First-principles data

According to LAK on r²SCAN geometries, a Zn atom (bonded to 3 O; to 4 O without the defect; 1.84 Å from the defect) at an O vacancy (charge 0; the missing O was bonded to 1 In and 2 Zn; nearest metals In at 1.8 Å, Zn at 1.8 Å, Zn at 2.2 Å, Zn at 2.8 Å and In at 3.4 Å) in In-Ga-Zn oxide (amorphous, 1:1:2 metal atomic ratio) (remark: such values missed their lab check; a learned potential made the glass) has a quadrupole coupling C_Q of ⁶⁷Zn of 25.2 MHz.

According to HSE06 on r²SCAN geometries, a Zn atom (bonded to 4 O; 3.25 Å from the defect) at an O vacancy (charge +2; the missing O was bonded to 1 In, 1 Ga and 1 Zn; nearest metals Ga at 1.9 Å, In at 2.1 Å, Zn at 2.3 Å, Zn at 3.2 Å and Zn at 3.3 Å) in In-Ga-Zn oxide (amorphous, 1:1:4 metal atomic ratio) (remark: such values missed their lab check; a learned potential made the glass; includes a lasting rearrangement of the glass) has a quadrupole coupling C_Q of ⁶⁷Zn of 16.8 MHz.